{"formula": "HgZnSSe", "sg": "P222₁, orthorhombic", "case": "(110) slab, 12.2 Å slab", "xc": "AM05", "ionization potential [eV]": 5.53}
{"formula": "Be₃HgTe₄", "sg": "P-43m, cubic", "xc": "r²SCAN", "formation energy [eV per atom]": -0.34}
{"formula": "Y6ScGaN8", "sg": "P2/m", "xc": "r²SCAN", "lattice constant a [Å]": 5.906, "lattice constant b [Å]": 3.369, "lattice constant c [Å]": 11.11}
{"formula": "CdAs₂", "sg": "I4₁22, tetragonal", "case": "Cd-site Pd (Pd_Cd), 1 of 16 replaced", "xc": "HSE06", "calculated widest gap near the Fermi level [eV]": 0.613, "calculated gap between filled and empty levels [eV]": 0.613, "expt.": "undoped CdAs2 (I4122): band gap = 1.0 eV (298 K)"}
{"formula": "Zr₂N₂Te", "sg": "P-3m1, trigonal", "case": "neutral N vacancy defect (Vac_N), 30-atom simulation cell, with respect to the elemental phases", "xc": "SCAN+rVV10", "remark": "doubtful: it includes the strain energy of another functional's geometry", "formation energy [eV]": 3.46}
{"formula": "TiAgAl₂", "sg": "P4mm, tetragonal", "case": "(110) slab, 10.5 Å slab", "xc": "r²SCAN", "density of states within about 0.2 eV of the Fermi level [states/eV per atom]": 0.565}
{"formula": "Pt₃TiTeSe₇", "sg": "Cm, monoclinic", "case": "2D form, 1L nanosheet", "xc": "optB88-vdW", "formation energy [eV per atom]": -0.41}
{"formula": "RhCo₃Ni₂Al₆", "sg": "C2/m, monoclinic", "xc": "PBEsol", "shortest distance between two atoms [Å]": 2.449}
{"formula": "AgCuZn₂", "sg": "I-4m2, tetragonal", "case": "neutral Cu antisite on the Zn site (Cu_Zn) (site 1 of 2), 36-atom simulation cell, with respect to the elemental phases", "xc": "r²SCAN", "formation energy [eV]": 0.21}
{"formula": "Ni₃Au₄", "sg": "I4/mmm, tetragonal", "xc": "r²SCAN", "lattice constant a [Å]": 2.856, "lattice constant c [Å]": 24.93}
{"formula": "Ru₂B₃", "sg": "P6₃/mmc, hexagonal", "case": "B-site Cl (Cl_B) (6-fold site), 1 of 24 replaced", "xc": "TM", "remark": "doubtful: it includes the strain energy of another functional's geometry", "substitution energy [eV]": 5.85}
{"formula": "PtSe2Br2", "sg": "C2/m", "case": "sheet, 1 layer", "xc": "HSE06+D3", "mean distance to the nearest neighbour [Å]": 2.429, "height between the outermost atoms [Å]": 4.665, "lattice constant a [Å]": 3.780, "lattice constant b [Å]": 4.624}
{"formula": "Re3SnS4Te4", "sg": "R3m", "xc": "PBEsol", "density of states within about 0.4 eV of the Fermi level [states/eV per atom]": 0.408}
{"formula": "Fe₄Si₃Ge", "sg": "Im-3m, cubic", "xc": "PBEsol", "volume [Å³ per atom]": 10.7}
{"formula": "Rb₂LiLuCl₆", "sg": "Fm-3m, cubic", "case": "Cl-site Se (Se_Cl), dopant: Se, 16.7%", "xc": "HSE06", "remark": "doubtful: the step to a band edge, which was taken from another method's bands, may not hold here", "calculated widest gap near the Fermi level [eV]": 3.489}
{"formula": "Ni₆Zn₂C", "sg": "Fm-3m, cubic", "case": "(111) slab, 4.2 Å slab", "xc": "HSE06", "density of states within about 0.2 eV of the Fermi level [states/eV per atom]": 0.308}